compound	symmetry	case	theory	remark	isotropic component of the aluminum-27 hyperfine interaction [MHz]	b(²⁷Al) = (A<sub>∥</sub> − A<sub>iso</sub>)/2 [MHz]
alpha-aluminum oxide	R-3c	complex formed by zirconium on the aluminum site and hafnium on the aluminum site (Zr<sub>Al</sub>–Hf<sub>Al</sub>), charge +1, spin 1/2, about C3 symmetry, nucleus: Al with 6 O at 1.83 to 2.01 Å, 3.49 Å from the atom with the most spin, mean of 3 alike	r2SCAN on HSE06 geometries	the isotropic part lacks core polarization	2.69	0.44
wurtzite aluminum nitride	-	complex formed by zirconium on the aluminum site and boron on the aluminum site (Zr<sub>Al</sub>–B<sub>Al</sub>), charge 0, spin 1/2, about C1 symmetry, nucleus: Al with 4 N at 1.89 to 1.91 Å, 5.31 Å from the atom with the most spin	PBEsol on HSE06 geometries	the isotropic part lacks core polarization	20.1	0.82